DFT results

crystal  space group  system  theory  remark  result
GaP  F4̄3m, no. 216  Si on P's site at the antiphase boundary on (110), after lateral translation from the ideal structure, q = -1, ΔE = E(defect at fault) − E(defect in bulk)  HSE06 on r2SCAN geometries (VASP)  not checked against measurements; the reference site may not be converged  site energy (1.0 Å from the fault's middle, beside 1 P and 3 Ga) -0.518 eV; site energy (2.9 Å from the fault's middle, beside 4 Ga) 0.077 eV
wurtzite AlN  P6₃mc, no. 186  Ti(Al) center, direction-averaged, q = +1, n_def = 1e20 cm⁻³, carrier-phonon scattering not included  HSE06 (partly with r2SCAN force constants) + T-matrix and Boltzmann transport  the same calculation in r2SCAN missed its lab check on dopants that give free carriers; the defect's scattering is probably a little low  lattice thermal conductivity at 300 K (free paths limited by boundaries to 20 nm) 32.2 W/(m K); lattice thermal conductivity at 300 K (free paths limited by boundaries to 100 nm) 75.6 W/(m K); lattice thermal conductivity at 300 K (free paths limited by boundaries to 1000 nm) 144 W/(m K)
breakup of surface-bound CH₃CH₂CH₂CH₂ into surface-bound CH₃CH₂CH₂CH and H fragments on (021)-oriented, Si-terminated C49 TiSi₂ (crystal axes chosen so that a < c < b)  -  -  RPBE//rev-vdW-DF2  not checked against measurements  reaction energy (each species adsorbed separately) 0.49 eV
Cu (fcc) GB Σ9 (111)/(1̄1̄5) (asymmetric tilt about [11̄0])  -  -  LAK + Landauer transport  the same calculation in r2SCAN missed its lab check; a lower structure may exist  specific resistance 0.146 fΩ m²; mean electron reflection probability (incident from the (111) grain) 13.7 %; mean electron reflection probability (incident from the (-1-15) grain) 14.5 %; Landauer conductance per area 0.9635 ×10¹⁵ S/m²
reaction Ir(Me-amd)(CO)2(g) + 1/4 O2(g) → Ir(s) + CH3NC(CH3)NCH2(g) + 2 CO(g) + 1/2 H2O(g)  -  Me-amd: N,N'-dimethylacetamidinate  rev-vdW-DF2  this method missed its lab check, putting depositions too far uphill  electronic reaction energy 1.34 eV; reaction free energy with each gas at 1 bar (200 °C) -0.36 eV; reaction free energy with each gas at 1 bar (300 °C) -0.67 eV; reaction free energy with each gas at 1 bar (400 °C) -0.99 eV
reaction Ti(N(CH3)2)3Cp(g) + Al(CH3)3(g) → TiAl(s) + 15/4 C2H4(g) + 3 HCN(g) + 7/2 CH4(g)  -  -  ωB97M(2) with measured sublimation enthalpies and rev-vdW-DF2's formation energy of the solid  the same calculation in ωB97M-V missed its lab check  reaction enthalpy at 298 K 4.83 eV
α-cristobalite SiO2(101) with 4.9 single silanols per nm²  -  band of the symmetric C-H stretch of CH3 bonded to O (one mode per cell) at the reacting site after the step O-H* + Hf(MeCp)2Me(OMe) → O-Hf(MeCp)2(OMe)* + CH4, 1.6 nm² cell  rev-vdW-DF2  not checked against measurements; the product may have lower forms  infrared intensity (per cell, field normal to the surface) 22 km/mol
hydrogenated amorphous silicon carbonitride (SiCN:H) with 39% H (modelled as Si36N22C28H54)  -  one NH3 molecule, at one cell's bottleneck, centred 1.88 Å from the nearest atom of the undisturbed glass, closest contact H to H 1.65 Å  r2SCAN+rVV10  the glass is a bond-switching model; a lower path may be missing  length of the hop over the barrier 2.4 Å; largest net move of an atom of the glass in the hop over the barrier 1.1 Å; barrier of that single hop from its shallower side (at coarser settings) 0.10 eV; barrier of that single hop from its deeper side (at coarser settings) 0.22 eV
amorphous mixed oxide of indium, gallium and zinc in the atomic proportions 4:2:3  -  Ga atom (with a share of the trapped electrons; neighbours O at 1.82, 1.84 and 1.90 Å; nearest metal In at 2.90 Å; 1.59 Å from the defect) at an O vacancy (charge 0; the missing O was bonded to 2 In and 1 Ga; nearest metals Ga at 1.6 Å, In at 1.8 Å, In at 1.9 Å, In at 3.1 Å and Ga at 3.3 Å)  HSE06 ΔSCF on r2SCAN geometries  not checked against measurements; a learned potential made the glass  core-level Ga 2p binding-energy shift (relative to its element's mean in the defect-free film) -0.03 eV
amorphous InGaZnO4 of low density (4.75 g/cm³)  -  O atom (bonded to 2 In and 2 Zn; 3.48 Å from the defect) at an O vacancy (charge +2; the missing O was bonded to 3 In and 1 Ga; nearest metals In at 2.0 Å, Ga at 2.2 Å, In at 2.4 Å, In at 2.8 Å and Zn at 3.5 Å)  r²SCAN  not checked against measurements; a learned potential made the glass; without the cell's charged background, about 0.2 eV higher per unit of positive charge; with the core hole its sign may differ  initial-state O 1s binding-energy shift (relative to its element's mean in the defect-free film) 0.44 eV; initial-state O 1s binding-energy shift (relative to the same atom without the defect) -0.09 eV
TiN(111), with a full layer of NH in the places of the next N  -  band of the skeletal bend at NH bonded to three Ti (mixed with the antisymmetric Ti-N stretch of NH bonded to three Ti; Ti-N stretch of NH bonded to three Ti; 21 modes per cell), cell area 0.9 nm²  r2SCAN+rVV10  such values missed their lab check in r2SCAN+rVV10; an idealized termination; less sure, as it couples to atoms that were held  harmonic wavenumber (intensity-weighted mean) 466 cm-1; harmonic wavenumber with D in place of H 442 cm-1
Au  Fm3̄m, no. 225  jump of one solute In atom into a neighboring Au vacancy, migration path of 2.92 Å, initial-to-final site vector (0, 0.5, 0.5) in crystal coordinates  r2SCAN + a wind-force scattering model  this method missed its lab check  electron-wind coefficient K, the wind's effective charge times the resistivity (negative if pushed along the electron flow) (current along the jump) -134 μΩ cm